Task: estimate the r²SCAN result for an In atom (with a share of the trapped electrons; neighbours O at 2.06, 2.11, 2.14 and 2.25 Å; nearest metal Ga at 2.77 Å; 1.98 Å from the defect) at an O vacancy (charge 0; the missing O was bonded to 2 In, 1 Ga and 1 Zn; nearest metals Ga at 1.5 Å, Zn at 1.8 Å, In at 2.0 Å, In at 2.5 Å and Zn at 3.3 Å) in InGaZnO4 quenched into the amorphous state at 3 K ps⁻¹ (remark: such values missed their lab check, which had only other elements; a learned potential made the glass).
Answer: quadrupole coupling C_Q of ¹¹⁵In 129 MHz and field-gradient asymmetry η 0.55